Calculated properties

## m-hafnia, (010) plane strained biaxially by -2%
HSE results
calculated energy gap: 5.76 eV
lab value: unstrained HfO2 (monoclinic, P21/c): band gap 5.7 eV

## Mg3Cd5S8 (R3m)
mBJ results
calculated energy gap: 3.02 eV